DFT results

Crystal & Symmetry & System & Functional & Remark & Result \\
\hline
trigonal Ge₂SeSnTe₂ & P3̄m1 & +3% biaxial strain in the (11-20) plane & GGA-PBEsol & - & electronic density of states near the Fermi level (within about 0.2 eV) 0.043 states/eV per atom; elastic strain energy 15.58 meV atom⁻¹; average in-plane normal stress (+ tensile, − compressive) 3.105 GPa \\
hexagonal CHf₂Se & P6₃/mmc & - & WC & - & electronic density of states near the Fermi level (within about 0.2 eV) 0.175 states/eV per atom \\
monoclinic CoIrMo & P2₁/m & - & HSE & - & electronic density of states near the Fermi level (within about 0.2 eV) 0.474 states/eV per atom \\
NaCl-type cadmium telluride & - & +1.5% biaxial strain in the (111) plane & vdW-DF3-opt2 & - & electronic density of states near the Fermi level (within about 0.2 eV) 0.485 states/eV per atom; average Fermi velocity 5.477 10⁵ m/s; elastic strain energy 2.234 meV atom⁻¹; average in-plane normal stress (+ tensile, − compressive) 1.001 GPa \\
tetragonal Al₄Ga₃Nb & I4/mmm & - & GGA-PBEsol & - & electronic density of states near the Fermi level (within about 0.2 eV) 0.369 states/eV per atom \\
orthorhombic IrSi₂Zr₂ & Immm & - & TPSS & doubtful: the average over energy may be far from the value at the Fermi level itself, and can even change the other way & electronic density of states near the Fermi level (within about 0.2 eV) 0.547 states/eV per atom \\
monoclinic Co₇Ti₃ & C2/m & at 10 GPa & r2SCAN-L & - & electronic density of states near the Fermi level (within about 0.2 eV) 0.938 states/eV per atom \\
orthorhombic NiRuZr₂ & Pmc2₁ & - & optB88-vdW & - & electronic density of states near the Fermi level (within about 0.2 eV) 0.585 states/eV per atom \\
cubic Mn₂W & Fd3̄m & - & WC & - & electronic density of states near the Fermi level (within about 0.2 eV) 1.186 states/eV per atom \\
orthorhombic AlMo₅ & Cmmm & - & r2SCAN+rVV10 & - & electronic density of states near the Fermi level (within about 0.2 eV) 0.788 states/eV per atom \\
tetragonal CrPb₄S₂Te₃ & I4mm & - & r²SCAN & - & electronic density of states near the Fermi level (within about 0.2 eV) 0.183 states/eV per atom; spin polarization near the Fermi level 73.21 %; largest on-site spin moment 3.882 μB \\
Hf5IrGa2 & I4/mmm & - & r²SCAN & - & electronic density of states near the Fermi level (within about 0.2 eV) 0.675 states/eV per atom; modulus of rigidity (Hill average) 52.78 GPa; VRH Young's modulus 140.1 GPa; C11 204.5 GPa; C12 117.3 GPa; C13 107.1 GPa \\
CdPt2Al & P4/mmm & on the lattice of MgPt2Al & r²SCAN & - & electronic density of states near the Fermi level (within about 0.2 eV) 0.341 states/eV per atom; average Fermi velocity 7.013 10⁵ m/s; modulus of rigidity (Hill average) 61.03 GPa; VRH Young's modulus 167.9 GPa; C11 270.2 GPa; C12 201.8 GPa \\
tetragonal BaCu₂P₂ & P4/nmm & +3% biaxial strain in the (001) plane, other dimensions held & MS-B86bl & - & electronic density of states near the Fermi level (within about 0.2 eV) 0.409 states/eV per atom \\
W4Ni & I4/m & - & OFR2 & doubtful: the average over energy may be far from the value at the Fermi level itself, and can even change the other way & electronic density of states near the Fermi level (within about 0.2 eV) 0.884 states/eV per atom \\
tetragonal Al₄Hf₂Y & I4/mmm & +1.6% biaxial strain in the (001) plane & HSE & - & electronic density of states near the Fermi level (within about 0.2 eV) 0.535 states/eV per atom \\
hexagonal AsC₂CuMn₄ & P6̄m2 & - & GGA-PBEsol & - & electronic density of states near the Fermi level (within about 0.2 eV) 0.587 states/eV per atom; spin polarization near the Fermi level -32.32 %; modulus of rigidity (Hill average) 81.82 GPa; VRH Young's modulus 213.8 GPa; C11 292.3 GPa; C12 110.8 GPa \\
hexagonal PtSnTi & P6₃/mmc & on the lattice of TiPtAl & r²SCAN & - & electronic density of states near the Fermi level (within about 0.2 eV) 0.654 states/eV per atom \\
orthorhombic CuNiRu & Imm2 & +1.6% uniaxial strain along [010] & r²SCAN & - & electronic density of states near the Fermi level (within about 0.2 eV) 1.424 states/eV per atom; average Fermi velocity 2.126 10⁵ m/s; elastic strain energy 1.058 meV atom⁻¹; uniaxial stress σ (positive in tension) 1.787 GPa \\
rhombohedral CSbSc₆ & R3̄ & on the lattice of Ti6CSb & HISS & - & electronic density of states near the Fermi level (within about 0.2 eV) 0.488 states/eV per atom \\
tetragonal Cu₄NiPt₅ & P4/mmm & - & GGA-PBEsol & - & electronic density of states near the Fermi level (within about 0.2 eV) 1.000 states/eV per atom; spin polarization near the Fermi level -20.45 %; largest on-site spin moment 0.780 μB \\
Ta5Nb3 & P4/mmm & +1.5% biaxial strain in the (001) plane & SOGGA & - & electronic density of states near the Fermi level (within about 0.2 eV) 1.442 states/eV per atom; average in-plane normal stress (+ tensile, − compressive) 4.265 GPa \\
PdAuIn4 & P4/mmm & - & LAK & - & electronic density of states near the Fermi level (within about 0.2 eV) 0.307 states/eV per atom \\
α′-Ag₃In & Pm3̄m & - & GGA-PBEsol & - & electronic density of states near the Fermi level (within about 0.2 eV) 0.295 states/eV per atom; average Fermi velocity 12.24 10⁵ m/s \\